First-principles data

According to vdW-DF-cx, PdSeTe (No. 156) has an average DOS within approximately ±0.2 eV of the Fermi level of 0.447 states/eV per atom and an average Fermi velocity of 6.303 10⁵ m/s.

According to LAK, BaMg4Si3 (No. 123) has an average DOS within approximately ±0.2 eV of the Fermi level of 0.079 states/eV per atom.